Simulation summary

HSE06 on r2SCAN+rVV10 geometries gives a T-phase (P42/nmc) ZrO2 (001) film with 6 layers of metal ions and vacuum on both sides (indices w.r.t. 3.6×3.6×5.2 Å cell, 2×1 in-plane repeat, clean) (remark: this method missed its lab check; the k-mesh can miss a band edge) a bulk-referenced ionization potential (average of the two surfaces) of 8.85 eV. r2SCAN+rVV10 gives a T-phase (P42/nmc) Hf0.5Zr0.5O2 (101) film with 2 layers of metal ions and vacuum on both sides (indexed on a 3.6 × 3.6 × 5.2 Å cell, Hf and Zr in alternate planes, in-plane lattice relaxed, with areas as cut, bare) (remark: not checked against measurements; the film left that phase as it relaxed, and what it became depends on the search; the k-mesh can miss a band edge) an average ionization potential of the two surfaces of 7.79 eV, a mean electron affinity of the two faces of 3.10 eV and a computed E_gap (counting any surface states) of 4.69 eV. one-shot HSE06 on r2SCAN+rVV10 orbitals and geometries gives a T-phase (P42/nmc) HfO2 (100) film with 4 layers of metal ions and vacuum on both sides (Miller indices referred to a 3.6 × 3.6 × 5.2 Å cell, clean surface) (remark: not checked against measurements; the film left that phase as it relaxed, and what it became depends on the search; the k-mesh can miss a band edge) an average ionization potential of the two surfaces of 6.82 eV, a mean electron affinity of the two faces of 1.42 eV and a computed E_gap (counting any surface states) of 5.40 eV.